First-principles data

CdHgSe2 (P3m1)
functional: GGA-PBEsol
lowest optical-branch frequency at the BZ center (negative for an imaginary mode): 24.80 1/cm

fcc Ca (No. 225), +4.5% [001]/[110] shear strain
functional: GGA-PBEsol
remark: doubtful
electron-phonon coupling parameter: 0.130